Calculated properties

LiGa2PN4 (I-4, no. 82) by r2SCAN => crystallographic density Dx 4.78 g cm⁻³, energy above the lowest-energy combination of other phases 63 meV atom⁻¹, cohesive energy of the solid 4.47 eV atom⁻¹
NbPtAl (P63/mmc), (10-12) surface by r2SCAN => workfunction 4.48 eV
K10NaLa9H2O18 (C2/m, no. 12), (021) surface plane by r2SCAN => surface energy per unit area 0.55 J/m^2
Pb2Mg31Zr15O64 (Pm, no. 6) by r2SCAN => formation enthalpy -3.10 eV atom⁻¹